Simulation summary

* clean (0001) surface of cobalt, O atom (bonded to C, and to Co of the surface; one of 3 alike) of intact adsorbed Mo(CO)6, coverage 1.19 × 10¹⁴ cm⁻²: r²SCAN ΔSCF on r²SCAN+rVV10 geometries (remark: its lab check passed, but had no case like this; at best metastable, as a reacted form is lower) oxygen 1s electron binding energy below the Fermi level after calibration against a single experimental peak 530.78 eV
* hexagonal ZrReSi [P-62m], cell and coordinates from the r²SCAN meta-GGA: HSE06 hybrid DFT average carrier speed at the Fermi level 4.58 ×10⁵ m/s
* the aqueous cleavage of the Si-N bond of Si(NHSiH3)2(OH)-NHSiH3 (a cluster model of silicon nitride) by water, 3 further explicit waters, in pure water, an alternative to the lowest path found, associative path: PBE0-D3(BJ)/SMD//B3LYP-D4 (remark: this method missed its lab check; ωB97M-V's Si-N barriers are far below those from measured etch rates) ΔG‡ at 25 °C (maximum rise in G from the reactants or any prior minimum) 103.3 kJ mol⁻¹
* HF on bare CoSi2(111) terminated by a Si-Co-Si trilayer, coverage 0.91 × 10¹⁴ cm⁻², molecular state: r²SCAN+rVV10 energy cost of deforming the surface to its adsorbed geometry 0.00 eV, deformation energy of the adsorbate 0.02 eV, interaction energy between the distorted adsorbate and distorted surface -0.25 eV, non-local dispersion part of the adsorption energy -0.06 eV, change in zero-point energy upon adsorption 0.03 eV, highest-frequency harmonic mode of the adsorbate 3720 cm-1